Relaxed structures from a DFT study of Ge substituting for Al at the (101)[010] symmetric tilt grain boundary in θ-CuAl2

They can include metastable forms and reference structures, such as a clean host or a free molecule. Learned potentials proposed many of the starting structures, and made any amorphous part.

A periodic cell (Al111Cu56Ge), relaxed in r2SCAN with the first 28 atoms held:
168
Lattice="9.0021 -3.8423 0 6.0014 7.6847 0 0 0 26.5595" pbc="T T T"
Cu 6.043 -1.487 0
Al 4.078 0.1 0
Al 10.079 0.101 0
Al 1.006 0.968 0
Al 7.007 0.969 0
Cu 3.042 2.355 0
Cu 9.043 2.356 0
Al 7.079 3.943 0
Al 13.08 3.943 0
Al 4.006 4.811 0
Al 10.007 4.811 0
Cu 6.042 6.198 0
Al 8.067 -1.391 1.569
Al 5.066 2.451 1.569
Al 11.068 2.452 1.569
Al 8.067 6.294 1.569
Cu 8.968 -3.787 1.955
Cu 5.968 0.055 1.955
Cu 11.969 0.055 1.955
Cu 8.968 3.897 1.955
Cu 8.968 -3.787 24.604
Cu 5.968 0.055 24.604
Cu 11.969 0.055 24.604
Cu 8.968 3.897 24.604
Al 8.067 -1.391 24.991
Al 5.066 2.451 24.991
Al 11.068 2.452 24.991
Al 8.067 6.294 24.991
Al 2.099 1.588 2.368
Al 8.103 1.585 2.367
Al 5.101 5.43 2.366
Al 11.105 5.429 2.367
Al 3.965 0.079 3.504
Al 9.967 0.08 3.514
Al 6.967 3.921 3.504
Al 12.969 3.919 3.51
Cu 9.002 -2.255 3.818
Cu 6.004 1.584 3.815
Cu 12.003 1.588 3.813
Cu 9.005 5.425 3.814
Al 6.961 -0.76 4.176
Al 3.96 3.083 4.173
Al 9.956 3.076 4.182
Al 6.962 6.924 4.174
Al 2.054 1.581 5.361
Al 8.045 1.578 5.383
Al 5.049 5.431 5.365
Al 11.056 5.427 5.369
Cu 3.01 -0.771 5.701
Cu 9.002 -0.763 5.712
Cu 6.002 3.081 5.695
Cu 12 3.08 5.706
Al 8.054 -3.107 6.047
Al 5.062 0.731 6.044
Al 11.054 0.733 6.046
Al 8.055 4.574 6.041
Al 3.966 3.078 7.236
Al 9.962 3.081 7.247
Al 6.965 6.922 7.233
Al 6.971 -0.754 7.266
Cu 3.015 0.736 7.57
Cu 9.013 0.733 7.602
Cu 6.013 4.585 7.572
Cu 12.014 4.588 7.585
Al 3.975 -1.605 7.919
Al 9.983 -1.636 7.884
Al 12.986 2.24 7.898
Al 6.952 2.25 7.904
Al 8.062 -3.144 9.084
Al 5.026 0.753 9.109
Al 11.101 0.765 9.085
Al 8.065 4.579 9.102
Cu 6.029 -1.604 9.482
Cu 2.989 2.247 9.465
Cu 9.019 2.235 9.476
Cu 6.027 6.061 9.472
Al 2.04 -0.086 9.768
Ge 8.102 -0.12 9.839
Al 5.042 3.738 9.771
Al 11.055 3.744 9.78
Al 3.915 -1.592 10.911
Al 9.898 -1.592 10.898
Al 6.914 2.233 10.909
Al 12.931 2.237 10.917
Cu 6.061 -0.077 11.334
Cu 3.034 3.781 11.324
Cu 9.048 3.784 11.328
Cu 6.038 7.628 11.317
Al 3.946 1.389 11.713
Al 10.015 1.456 11.742
Al 6.949 5.224 11.716
Al 6.889 -2.529 11.75
Cu 8.959 -2.36 13.266
Al 4.996 -0.962 13.285
Al 10.975 -0.948 13.273
Al 1.935 -0.1 13.286
Cu 5.976 1.474 13.276
Cu 11.995 1.484 13.3
Al 8.005 2.869 13.279
Al 14.032 2.857 13.285
Al 4.939 3.728 13.283
Al 10.93 3.736 13.343
Cu 8.971 5.326 13.282
Al 7.944 -0.101 13.4
Al 3.941 1.384 14.845
Al 6.945 -2.467 14.863
Al 9.952 1.389 14.86
Al 6.949 5.226 14.855
Cu 6.036 -0.062 15.249
Cu 3.044 3.774 15.238
Cu 9.04 3.784 15.244
Cu 6.048 7.628 15.241
Al 9.916 -1.595 15.647
Al 6.914 2.249 15.647
Al 12.917 2.251 15.648
Al 3.912 -1.592 15.651
Al 2.046 -0.087 16.787
Al 8.048 -0.089 16.783
Al 5.048 3.752 16.785
Al 11.046 3.754 16.787
Cu 6.012 -1.597 17.101
Cu 3.012 2.246 17.095
Cu 9.012 2.246 17.098
Cu 6.012 6.088 17.097
Al 8.053 -3.092 17.46
Al 11.053 0.749 17.459
Al 5.051 0.751 17.462
Al 8.054 4.594 17.463
Al 3.967 -1.595 18.653
Al 9.969 -1.597 18.652
Al 6.968 2.246 18.654
Al 12.969 2.246 18.651
Cu 3.008 0.75 18.983
Cu 9.009 0.748 18.983
Cu 6.008 4.591 18.983
Cu 12.01 4.59 18.984
Al 6.964 -0.751 19.326
Al 3.964 3.091 19.324
Al 9.963 3.091 19.326
Al 6.963 6.934 19.325
Al 8.05 -3.099 20.52
Al 5.048 0.744 20.518
Al 11.05 0.743 20.518
Al 8.048 4.586 20.52
Cu 3.003 -0.756 20.861
Cu 9.004 -0.756 20.861
Cu 6.003 3.087 20.862
Cu 12.004 3.085 20.861
Al 2.044 1.589 21.192
Al 8.046 1.589 21.192
Al 5.045 5.432 21.193
Al 11.046 5.432 21.192
Al 6.961 -0.756 22.385
Al 3.959 3.086 22.384
Al 9.961 3.086 22.384
Al 6.961 6.928 22.384
Cu 9.001 -2.253 22.748
Cu 6 1.59 22.747
Cu 12.001 1.59 22.748
Cu 9.001 5.432 22.748
Al 3.966 0.082 23.057
Al 9.967 0.082 23.057
Al 6.966 3.924 23.058
Al 12.968 3.924 23.056
Al 2.099 1.586 24.194
Al 8.101 1.586 24.194
Al 5.099 5.428 24.195
Al 11.102 5.429 24.194

A periodic cell (Al111Cu56Ge), relaxed in r2SCAN with the first 28 atoms held:
168
Lattice="9.0021 -3.8423 0 6.0014 7.6847 0 0 0 26.5595" pbc="T T T"
Cu 6.043 -1.487 0
Al 4.078 0.1 0
Al 10.079 0.101 0
Al 1.006 0.968 0
Al 7.007 0.969 0
Cu 3.042 2.355 0
Cu 9.043 2.356 0
Al 7.079 3.943 0
Al 13.08 3.943 0
Al 4.006 4.811 0
Al 10.007 4.811 0
Cu 6.042 6.198 0
Al 8.067 -1.391 1.569
Al 5.066 2.451 1.569
Al 11.068 2.452 1.569
Al 8.067 6.294 1.569
Cu 8.968 -3.787 1.955
Cu 5.968 0.055 1.955
Cu 11.969 0.055 1.955
Cu 8.968 3.897 1.955
Cu 8.968 -3.787 24.604
Cu 5.968 0.055 24.604
Cu 11.969 0.055 24.604
Cu 8.968 3.897 24.604
Al 8.067 -1.391 24.991
Al 5.066 2.451 24.991
Al 11.068 2.452 24.991
Al 8.067 6.294 24.991
Al 2.101 1.586 2.367
Al 8.101 1.588 2.367
Al 5.103 5.428 2.367
Al 11.102 5.43 2.368
Al 3.969 0.079 3.51
Al 9.967 0.08 3.504
Al 6.97 3.92 3.51
Al 12.97 3.921 3.507
Cu 9.003 -2.256 3.813
Cu 6.003 1.586 3.816
Cu 12.005 1.586 3.812
Cu 9.003 5.428 3.815
Al 6.959 -0.758 4.178
Al 3.963 3.082 4.174
Al 9.96 3.082 4.174
Al 6.96 6.925 4.175
Al 2.055 1.583 5.36
Al 8.051 1.584 5.378
Al 5.052 5.425 5.368
Al 11.051 5.43 5.368
Cu 3.004 -0.765 5.705
Cu 9.005 -0.759 5.698
Cu 6.007 3.075 5.706
Cu 12.004 3.08 5.698
Al 8.052 -3.108 6.039
Al 5.059 0.732 6.048
Al 11.055 0.737 6.039
Al 8.057 4.573 6.046
Al 3.963 3.083 7.238
Al 9.963 3.079 7.244
Al 6.969 6.925 7.241
Al 6.972 -0.76 7.253
Cu 3.017 0.743 7.581
Cu 9.02 0.735 7.593
Cu 6.017 4.579 7.583
Cu 12.003 4.587 7.574
Al 3.972 -1.605 7.918
Al 9.974 -1.616 7.875
Al 6.965 2.227 7.925
Al 12.986 2.244 7.894
Al 8.038 -3.126 9.072
Al 5.05 0.737 9.126
Al 11.09 0.778 9.085
Al 8.064 4.579 9.105
Cu 6.028 -1.605 9.483
Cu 9.023 2.225 9.491
Cu 3.008 2.252 9.474
Cu 6.025 6.081 9.472
Al 2.055 -0.09 9.772
Al 8.065 -0.107 9.788
Al 5.064 3.741 9.779
Al 11.04 3.758 9.776
Ge 9.868 -1.601 10.833
Al 3.918 -1.582 10.927
Al 6.932 2.225 10.931
Al 12.925 2.256 10.9
Cu 3.075 3.796 11.324
Cu 9.039 3.802 11.337
Cu 6.043 7.635 11.329
Cu 6.083 -0.081 11.354
Al 6.872 -2.507 11.75
Al 3.987 1.397 11.728
Al 9.988 1.466 11.733
Al 6.956 5.248 11.72
Al 10.96 -0.972 13.228
Cu 8.939 -2.372 13.294
Al 4.977 -0.942 13.301
Cu 5.976 1.485 13.304
Cu 11.976 1.482 13.284
Al 7.993 2.894 13.297
Al 14.015 2.865 13.283
Al 4.933 3.736 13.309
Al 10.921 3.737 13.345
Cu 8.964 5.329 13.303
Al 1.938 -0.106 13.378
Al 7.927 -0.101 13.38
Al 6.927 -2.469 14.871
Al 3.943 1.391 14.859
Al 9.938 1.385 14.853
Al 6.937 5.217 14.87
Cu 3.026 3.77 15.221
Cu 6.04 -0.064 15.26
Cu 9.041 3.786 15.258
Cu 6.031 7.617 15.255
Al 9.918 -1.597 15.628
Al 12.908 2.242 15.645
Al 3.911 -1.592 15.666
Al 6.915 2.246 15.665
Al 2.038 -0.086 16.786
Al 8.053 -0.098 16.786
Al 5.036 3.753 16.784
Al 11.046 3.751 16.795
Cu 6.01 -1.598 17.112
Cu 3.005 2.248 17.094
Cu 9.011 2.244 17.105
Cu 6.005 6.082 17.106
Al 8.049 -3.093 17.468
Al 11.05 0.747 17.453
Al 5.047 0.75 17.468
Al 8.05 4.593 17.473
Al 3.964 -1.596 18.658
Al 9.966 -1.598 18.652
Al 6.965 2.244 18.657
Al 12.962 2.24 18.655
Cu 9.008 0.745 18.985
Cu 3.003 0.75 18.983
Cu 6.002 4.588 18.988
Cu 12.007 4.586 18.99
Al 6.964 -0.754 19.331
Al 3.958 3.09 19.325
Al 9.961 3.089 19.331
Al 6.961 6.932 19.328
Al 8.048 -3.101 20.522
Al 5.044 0.744 20.519
Al 11.048 0.743 20.52
Al 8.045 4.586 20.522
Cu 3.001 -0.756 20.862
Cu 9.004 -0.758 20.862
Cu 6 3.085 20.863
Cu 12.002 3.085 20.865
Al 2.043 1.589 21.193
Al 8.044 1.588 21.194
Al 5.042 5.43 21.195
Al 11.045 5.431 21.196
Al 6.959 -0.757 22.384
Al 3.957 3.084 22.386
Al 9.959 3.085 22.386
Al 6.958 6.927 22.384
Cu 9 -2.253 22.748
Cu 5.998 1.589 22.748
Cu 11.999 1.589 22.749
Cu 8.998 5.432 22.749
Al 3.964 0.082 23.058
Al 9.965 0.081 23.058
Al 6.965 3.923 23.059
Al 12.966 3.924 23.06
Al 2.097 1.587 24.195
Al 8.099 1.587 24.195
Al 5.098 5.429 24.194
Al 11.099 5.43 24.195

A periodic cell (Al111Cu56Ge), relaxed in r2SCAN with the first 28 atoms held:
168
Lattice="9.0021 -3.8423 0 6.0014 7.6847 0 0 0 26.5595" pbc="T T T"
Cu 6.043 -1.487 0
Al 4.078 0.1 0
Al 10.079 0.101 0
Al 1.006 0.968 0
Al 7.007 0.969 0
Cu 3.042 2.355 0
Cu 9.043 2.356 0
Al 7.079 3.943 0
Al 13.08 3.943 0
Al 4.006 4.811 0
Al 10.007 4.811 0
Cu 6.042 6.198 0
Al 8.067 -1.391 1.569
Al 5.066 2.451 1.569
Al 11.068 2.452 1.569
Al 8.067 6.294 1.569
Cu 8.968 -3.787 1.955
Cu 5.968 0.055 1.955
Cu 11.969 0.055 1.955
Cu 8.968 3.897 1.955
Cu 8.968 -3.787 24.604
Cu 5.968 0.055 24.604
Cu 11.969 0.055 24.604
Cu 8.968 3.897 24.604
Al 8.067 -1.391 24.991
Al 5.066 2.451 24.991
Al 11.068 2.452 24.991
Al 8.067 6.294 24.991
Al 2.1 1.588 2.366
Al 8.102 1.588 2.367
Al 5.101 5.431 2.367
Al 11.101 5.432 2.367
Al 3.967 0.08 3.504
Al 9.97 0.081 3.505
Al 6.967 3.923 3.506
Al 12.969 3.925 3.506
Cu 9.003 -2.254 3.811
Cu 6.002 1.59 3.811
Cu 12.004 1.589 3.813
Cu 9.002 5.43 3.812
Al 6.959 -0.757 4.175
Al 3.958 3.086 4.175
Al 9.96 3.085 4.174
Al 6.959 6.927 4.173
Al 2.048 1.588 5.364
Al 8.05 1.59 5.364
Al 5.048 5.433 5.367
Al 11.049 5.431 5.368
Cu 3.003 -0.762 5.698
Cu 9.006 -0.758 5.696
Cu 6.004 3.083 5.701
Cu 12.005 3.086 5.699
Al 8.053 -3.101 6.038
Al 5.052 0.74 6.034
Al 11.056 0.742 6.041
Al 8.053 4.583 6.042
Al 6.961 -0.753 7.23
Al 3.961 3.088 7.231
Al 9.963 3.089 7.237
Al 6.962 6.931 7.236
Cu 3.011 0.743 7.568
Cu 9.014 0.75 7.57
Cu 6.009 4.593 7.573
Cu 12.013 4.588 7.577
Al 3.963 -1.607 7.913
Al 9.971 -1.601 7.904
Al 6.967 2.242 7.909
Al 12.963 2.239 7.909
Al 8.059 -3.09 9.098
Al 5.063 0.738 9.09
Al 11.054 0.742 9.105
Al 8.047 4.588 9.107
Cu 6.012 -1.604 9.469
Cu 3.019 2.237 9.454
Cu 9.014 2.241 9.468
Cu 6.003 6.092 9.464
Al 2.043 -0.091 9.769
Al 8.053 -0.099 9.751
Al 11.041 3.745 9.771
Al 5.043 3.751 9.762
Al 3.908 -1.606 10.904
Al 9.928 -1.603 10.896
Al 6.91 2.242 10.885
Al 12.905 2.228 10.907
Cu 6.06 -0.072 11.33
Cu 3.042 3.765 11.327
Cu 9.033 3.769 11.338
Cu 6.028 7.631 11.33
Al 6.894 -2.497 11.706
Al 3.965 1.368 11.676
Al 9.9 1.351 11.709
Al 6.925 5.263 11.7
Cu 8.953 -2.344 13.285
Al 11.105 -1.097 13.283
Al 4.96 -0.959 13.283
Al 1.901 -0.107 13.301
Ge 7.964 -0.087 13.3
Cu 5.962 1.463 13.285
Cu 11.92 1.451 13.284
Al 13.931 2.915 13.283
Al 7.83 3.041 13.283
Al 4.922 3.737 13.296
Al 10.876 3.703 13.293
Cu 8.95 5.339 13.284
Al 6.89 -2.503 14.862
Al 9.899 1.343 14.859
Al 3.959 1.358 14.893
Al 6.922 5.256 14.87
Cu 6.058 -0.071 15.24
Cu 3.037 3.764 15.244
Cu 9.029 3.769 15.234
Cu 6.024 7.631 15.242
Al 3.909 -1.604 15.658
Al 9.929 -1.602 15.669
Al 6.906 2.246 15.68
Al 12.905 2.228 15.656
Al 2.045 -0.093 16.792
Al 8.053 -0.1 16.813
Al 11.041 3.744 16.791
Al 5.042 3.751 16.801
Cu 6.013 -1.604 17.097
Cu 3.019 2.236 17.113
Cu 9.013 2.241 17.098
Cu 6.003 6.092 17.105
Al 8.054 -3.09 17.469
Al 5.061 0.74 17.478
Al 11.051 0.742 17.462
Al 8.045 4.59 17.461
Al 3.966 -1.604 18.653
Al 9.973 -1.601 18.662
Al 6.97 2.244 18.658
Al 12.965 2.239 18.657
Cu 3.01 0.74 18.995
Cu 9.013 0.748 18.993
Cu 6.008 4.591 18.991
Cu 12.012 4.586 18.986
Al 6.963 -0.756 19.336
Al 3.964 3.086 19.335
Al 9.966 3.087 19.329
Al 6.966 6.929 19.331
Al 8.05 -3.101 20.525
Al 5.05 0.737 20.528
Al 11.053 0.741 20.522
Al 8.05 4.582 20.52
Cu 3.004 -0.763 20.866
Cu 9.007 -0.759 20.868
Cu 6.005 3.082 20.865
Cu 12.005 3.085 20.866
Al 2.047 1.585 21.198
Al 8.048 1.588 21.197
Al 5.044 5.429 21.195
Al 11.048 5.429 21.195
Al 6.961 -0.759 22.386
Al 3.961 3.083 22.388
Al 9.962 3.084 22.387
Al 6.961 6.926 22.387
Cu 12.003 1.588 22.749
Cu 9.003 -2.255 22.75
Cu 6.002 1.588 22.751
Cu 9.001 5.429 22.75
Al 3.968 0.078 23.058
Al 9.969 0.08 23.06
Al 6.965 3.923 23.059
Al 12.967 3.924 23.06
Al 2.102 1.585 24.195
Al 8.103 1.585 24.196
Al 5.1 5.428 24.196
Al 11.102 5.428 24.196

A periodic cell (Al111Cu56Ge), relaxed in r2SCAN with the first 28 atoms held:
168
Lattice="9.0021 -3.8423 0 6.0014 7.6847 0 0 0 26.5595" pbc="T T T"
Cu 6.043 -1.487 0
Al 4.078 0.1 0
Al 10.079 0.101 0
Al 1.006 0.968 0
Al 7.007 0.969 0
Cu 3.042 2.355 0
Cu 9.043 2.356 0
Al 7.079 3.943 0
Al 13.08 3.943 0
Al 4.006 4.811 0
Al 10.007 4.811 0
Cu 6.042 6.198 0
Al 8.067 -1.391 1.569
Al 5.066 2.451 1.569
Al 11.068 2.452 1.569
Al 8.067 6.294 1.569
Cu 8.968 -3.787 1.955
Cu 5.968 0.055 1.955
Cu 11.969 0.055 1.955
Cu 8.968 3.897 1.955
Cu 8.968 -3.787 24.604
Cu 5.968 0.055 24.604
Cu 11.969 0.055 24.604
Cu 8.968 3.897 24.604
Al 8.067 -1.391 24.991
Al 5.066 2.451 24.991
Al 11.068 2.452 24.991
Al 8.067 6.294 24.991
Al 2.1 1.588 2.368
Al 8.102 1.587 2.371
Al 5.1 5.43 2.37
Al 11.102 5.43 2.368
Al 3.968 0.08 3.509
Al 9.969 0.078 3.51
Al 6.969 3.921 3.511
Al 12.969 3.921 3.509
Cu 9.003 -2.256 3.817
Cu 6.003 1.588 3.815
Cu 12.004 1.586 3.817
Cu 9.004 5.429 3.815
Al 6.96 -0.76 4.177
Al 3.96 3.084 4.177
Al 9.96 3.082 4.176
Al 6.959 6.924 4.176
Al 2.051 1.588 5.37
Al 8.05 1.588 5.37
Al 5.05 5.428 5.373
Al 11.05 5.427 5.373
Cu 3.002 -0.761 5.703
Cu 9.006 -0.763 5.706
Cu 6.004 3.083 5.707
Cu 12.007 3.078 5.704
Al 8.058 -3.11 6.046
Al 5.052 0.74 6.041
Al 11.059 0.734 6.045
Al 8.053 4.581 6.044
Al 6.961 -0.759 7.23
Al 3.963 3.086 7.249
Al 9.962 3.088 7.241
Al 6.963 6.924 7.249
Cu 3.008 0.744 7.581
Cu 9.017 0.747 7.579
Cu 6.009 4.586 7.587
Cu 12.015 4.577 7.582
Al 3.965 -1.606 7.914
Al 9.968 -1.603 7.915
Al 6.977 2.248 7.911
Al 12.958 2.224 7.926
Al 8.062 -3.106 9.103
Al 5.074 0.736 9.063
Al 11.044 0.734 9.141
Al 8.057 4.592 9.107
Cu 6.018 -1.609 9.464
Cu 3.007 2.248 9.473
Cu 9.016 2.247 9.469
Cu 6 6.073 9.481
Al 2.045 -0.081 9.782
Al 8.044 -0.083 9.76
Al 5.034 3.741 9.797
Al 11.05 3.744 9.779
Al 3.918 -1.588 10.91
Al 9.894 -1.565 10.928
Al 6.929 2.245 10.911
Al 12.907 2.228 10.94
Cu 6.071 -0.075 11.32
Cu 9.053 3.787 11.328
Cu 6.062 7.624 11.328
Cu 3.015 3.751 11.4
Al 4.08 1.406 11.605
Al 6.977 -2.452 11.704
Al 9.952 1.412 11.738
Al 6.964 5.226 11.701
Cu 8.971 -2.357 13.287
Al 5.066 -1.009 13.284
Al 1.865 -0.234 13.322
Al 7.939 -0.097 13.296
Cu 5.982 1.471 13.286
Cu 11.997 1.503 13.285
Ge 2.253 2.393 13.281
Al 8 2.891 13.284
Al 14.027 2.873 13.285
Al 10.957 3.744 13.298
Al 5.008 3.762 13.3
Cu 9.011 5.322 13.286
Al 9.95 1.404 14.835
Al 6.971 -2.458 14.866
Al 6.953 5.21 14.873
Al 4.061 1.388 14.958
Cu 3.012 3.749 15.171
Cu 9.05 3.786 15.246
Cu 6.065 -0.073 15.252
Cu 6.052 7.624 15.251
Al 9.891 -1.559 15.636
Al 12.906 2.23 15.629
Al 3.914 -1.586 15.655
Al 6.928 2.247 15.654
Al 2.043 -0.08 16.781
Al 8.043 -0.083 16.804
Al 5.033 3.74 16.767
Al 11.051 3.743 16.784
Cu 6.015 -1.607 17.104
Cu 3.005 2.248 17.094
Cu 9.015 2.248 17.101
Cu 5.999 6.074 17.091
Al 11.042 0.734 17.43
Al 8.056 -3.105 17.467
Al 5.067 0.739 17.503
Al 8.054 4.592 17.463
Al 12.959 2.227 18.643
Al 3.965 -1.603 18.652
Al 9.968 -1.601 18.651
Al 6.977 2.25 18.656
Cu 3.005 0.744 18.983
Cu 9.014 0.746 18.986
Cu 6.005 4.584 18.979
Cu 12.012 4.577 18.982
Al 6.962 -0.76 19.336
Al 3.963 3.085 19.318
Al 9.965 3.087 19.326
Al 6.964 6.924 19.318
Al 8.053 -3.108 20.518
Al 5.047 0.739 20.523
Al 11.054 0.736 20.519
Al 8.048 4.582 20.52
Cu 3.001 -0.76 20.861
Cu 9.005 -0.762 20.859
Cu 6.003 3.083 20.86
Cu 12.006 3.079 20.861
Al 2.045 1.586 21.192
Al 8.045 1.585 21.193
Al 5.045 5.426 21.189
Al 11.046 5.425 21.19
Al 6.96 -0.761 22.384
Al 3.96 3.083 22.385
Al 9.961 3.082 22.384
Al 6.96 6.924 22.386
Cu 9.001 -2.257 22.745
Cu 6 1.587 22.747
Cu 12.002 1.586 22.746
Cu 9.002 5.429 22.747
Al 3.965 0.079 23.057
Al 9.969 0.076 23.054
Al 6.965 3.922 23.056
Al 12.967 3.922 23.057
Al 2.099 1.585 24.194
Al 8.102 1.584 24.193
Al 5.099 5.428 24.194
Al 11.1 5.429 24.195

A periodic cell (Al111Cu56Ge), relaxed in r2SCAN with the first 28 atoms held:
168
Lattice="9.0021 -3.8423 0 6.0014 7.6847 0 0 0 26.5595" pbc="T T T"
Cu 6.043 -1.487 0
Al 4.078 0.1 0
Al 10.079 0.101 0
Al 1.006 0.968 0
Al 7.007 0.969 0
Cu 3.042 2.355 0
Cu 9.043 2.356 0
Al 7.079 3.943 0
Al 13.08 3.943 0
Al 4.006 4.811 0
Al 10.007 4.811 0
Cu 6.042 6.198 0
Al 8.067 -1.391 1.569
Al 5.066 2.451 1.569
Al 11.068 2.452 1.569
Al 8.067 6.294 1.569
Cu 8.968 -3.787 1.955
Cu 5.968 0.055 1.955
Cu 11.969 0.055 1.955
Cu 8.968 3.897 1.955
Cu 8.968 -3.787 24.604
Cu 5.968 0.055 24.604
Cu 11.969 0.055 24.604
Cu 8.968 3.897 24.604
Al 8.067 -1.391 24.991
Al 5.066 2.451 24.991
Al 11.068 2.452 24.991
Al 8.067 6.294 24.991
Al 2.101 1.588 2.368
Al 8.102 1.588 2.367
Al 5.101 5.431 2.366
Al 11.103 5.43 2.367
Al 3.967 0.079 3.506
Al 9.969 0.08 3.508
Al 6.968 3.923 3.507
Al 12.97 3.923 3.506
Cu 9.003 -2.255 3.814
Cu 6.003 1.588 3.812
Cu 12.004 1.587 3.811
Cu 9.003 5.429 3.813
Al 6.962 -0.758 4.175
Al 3.958 3.083 4.176
Al 9.96 3.082 4.175
Al 6.96 6.925 4.173
Al 2.049 1.585 5.367
Al 8.053 1.587 5.371
Al 5.052 5.428 5.364
Al 11.052 5.43 5.364
Cu 3.002 -0.764 5.701
Cu 9.01 -0.761 5.704
Cu 6.005 3.081 5.699
Cu 12.006 3.079 5.697
Al 8.058 -3.107 6.039
Al 5.051 0.738 6.038
Al 11.059 0.738 6.042
Al 8.059 4.575 6.045
Al 6.963 -0.755 7.227
Al 3.96 3.085 7.235
Al 9.969 3.083 7.241
Al 6.965 6.925 7.239
Cu 3.009 0.743 7.576
Cu 9.017 0.744 7.585
Cu 6.015 4.582 7.574
Cu 12.018 4.589 7.567
Al 3.965 -1.608 7.909
Al 9.963 -1.607 7.916
Al 6.965 2.234 7.91
Al 12.974 2.24 7.903
Al 8.056 -3.106 9.101
Al 5.051 0.743 9.095
Al 11.064 0.749 9.106
Al 8.061 4.582 9.108
Cu 6.013 -1.601 9.458
Cu 3.002 2.243 9.464
Cu 9.009 2.24 9.475
Cu 6.022 6.077 9.464
Al 2.054 -0.104 9.773
Al 8.037 -0.104 9.759
Al 5.027 3.756 9.761
Al 11.056 3.758 9.755
Al 3.923 -1.608 10.917
Al 9.916 -1.627 10.914
Al 12.927 2.247 10.898
Al 6.875 2.255 10.898
Cu 6.054 -0.073 11.322
Cu 3.044 3.776 11.333
Cu 9.061 3.767 11.335
Cu 6.048 7.605 11.33
Al 6.958 -2.455 11.705
Al 3.961 1.365 11.684
Al 6.943 5.229 11.713
Ge 9.852 1.301 11.768
Cu 8.982 -2.356 13.279
Al 11.103 -1.101 13.289
Al 5.024 -0.987 13.284
Al 1.93 -0.128 13.292
Al 7.95 -0.101 13.264
Cu 5.973 1.464 13.28
Cu 11.947 1.467 13.28
Al 13.959 2.898 13.279
Al 7.913 2.953 13.286
Al 4.929 3.732 13.299
Al 10.943 3.736 13.332
Cu 8.98 5.32 13.283
Al 6.955 -2.453 14.858
Al 3.968 1.368 14.883
Al 9.936 1.37 14.905
Al 6.935 5.231 14.855
Cu 6.047 -0.066 15.247
Cu 3.041 3.771 15.241
Cu 9.042 3.775 15.242
Cu 6.038 7.623 15.236
Al 9.903 -1.581 15.649
Al 3.908 -1.593 15.652
Al 6.922 2.236 15.66
Al 12.908 2.24 15.652
Al 2.039 -0.086 16.79
Al 8.046 -0.086 16.801
Al 5.047 3.744 16.789
Al 11.046 3.752 16.791
Cu 6.011 -1.598 17.1
Cu 3.008 2.242 17.105
Cu 9.011 2.254 17.116
Cu 6.009 6.084 17.095
Al 8.053 -3.097 17.462
Al 5.053 0.748 17.474
Al 11.053 0.744 17.471
Al 8.05 4.594 17.464
Al 3.966 -1.596 18.658
Al 9.966 -1.6 18.657
Al 6.966 2.245 18.658
Al 12.969 2.244 18.654
Cu 3.006 0.746 18.99
Cu 9.009 0.748 18.994
Cu 6.005 4.59 18.986
Cu 12.01 4.589 18.985
Al 6.963 -0.753 19.332
Al 3.963 3.088 19.328
Al 9.963 3.093 19.334
Al 6.963 6.93 19.327
Al 8.051 -3.103 20.52
Al 5.047 0.741 20.525
Al 11.051 0.742 20.522
Al 8.046 4.587 20.522
Cu 3.001 -0.757 20.866
Cu 9.004 -0.76 20.866
Cu 6.004 3.085 20.864
Cu 12.004 3.086 20.864
Al 2.045 1.588 21.197
Al 8.045 1.588 21.198
Al 5.043 5.43 21.193
Al 11.046 5.431 21.194
Al 6.96 -0.758 22.386
Al 3.959 3.085 22.384
Al 9.962 3.085 22.387
Al 6.96 6.926 22.387
Cu 9 -2.255 22.75
Cu 6 1.588 22.749
Cu 12.001 1.588 22.748
Cu 9.001 5.431 22.75
Al 3.965 0.081 23.06
Al 9.966 0.08 23.06
Al 6.965 3.923 23.058
Al 12.968 3.922 23.058
Al 2.099 1.586 24.195
Al 8.1 1.586 24.195
Al 5.1 5.428 24.195
Al 11.102 5.428 24.195
